We ran PBE+D3 on CdHgAsCl [P3m1] (at p = 0.5 GPa) and found that its mean density of states in a window of roughly ±0.2 eV centred on E_F is 0.160 states/eV per atom.